DFT results

Formula; System; Theory; Remark; Result
gaseous CFI2⁺; singlet, cation of: fluorodiiodomethyl radical; ωB97X-D3(BJ); -; "harmonic wavenumber of normal mode 1 of 6 in order of increasing frequency 139 cm⁻¹; harmonic wavenumber of normal mode 2 of 6 in order of increasing frequency 320 cm⁻¹; harmonic wavenumber of normal mode 3 of 6 in order of increasing frequency 401 cm⁻¹; harmonic wavenumber of normal mode 4 of 6 in order of increasing frequency 456 cm⁻¹; harmonic wavenumber of normal mode 5 of 6 in order of increasing frequency 919 cm⁻¹; harmonic wavenumber of normal mode 6 of 6 in order of increasing frequency 1329 cm⁻¹"
(2×1) Si(001) with H termination everywhere else; "band of the antisymmetric deformation of GeH3 bonded to Ge (mixed with the antisymmetric deformation of GeH3 bonded to Si; 3 modes per cell) at the reacting site after the step Ge2H6(g) → GeH3* + GeH3* (at neighbouring atoms of two dimers in one row (bare Si and bare Ge)), 2.4 nm² cell"; rev-vdW-DF2; the product may have lower forms; intensity-weighted band centre (harmonic) 841 cm⁻¹
AlN (aluminium nitride); hydrogen interstitial defect paired with an aluminum-site vacancy, charge 0, Cs symmetry, local vibrational mode: the 2nd highest of 3, a bend or wag of H across its bond to N; PBEsol at r²SCAN's lattice; the ground state's spin is unsure; harmonic vibrational wavenumber 929 cm⁻¹
clean Si0.25Ge0.75(001)-2×1; band of the symmetric Ge-H stretch of GeH3 bonded to Si (one mode per cell) at the reacting site after the step GeH4(g) → GeH3* + H* (at the two atoms of one dimer (bare Si and bare Si)), 2.5 nm² cell; rev-vdW-DF2; the product may have lower forms; ω_harm 2024 cm⁻¹